{"formula": "Zr4ON3F5", "sg": "P21/c", "xc": "DFT-r2SCAN", "me*[010] [mₑ]": 0.81, "me* at 3° from the ab-plane normal [mₑ]": 0.96, "electron effective mass at 3° from the a axis [mₑ]": 2.9}
{"formula": "Zn2AlO2N", "sg": "Cmc21", "xc": "DFT-r2SCAN", "conduction-band effective mass along a [mₑ]": 0.28, "c-axis electron effective mass [mₑ]": 0.29, "me*[010] [mₑ]": 0.29}
{"formula": "Sr2La2MgMnO8", "sg": "Pmm2", "xc": "r2SCAN+U", "c-axis electron effective mass [mₑ]": 23}
{"formula": "red copper oxide", "sg": "I41/amd", "xc": "DFT-r2SCAN", "conduction-band effective mass parallel to the ab plane [mₑ]": 0.55, "c-axis electron effective mass [mₑ]": 2.5, "experiment": "Cu2O (Pn-3m): electron mass = 0.99 m_e; Cu2O (cuprite, Pn-3m): electron mass = 0.99 m_e (polaron mass, before polaron correction)"}